Crystal; Space group; Case; Theory; Result
Zr5RuCo4(110); P4/mmm; 9.0 Å thick film; r2SCAN+rVV10; magnetic moment 0.22 μB/atom
Zr2ZnIn; I4/mmm; (100) surface, 4.3 Å film; PET-OMat-S (machine-learned potential); surface energy 1.25 J/m2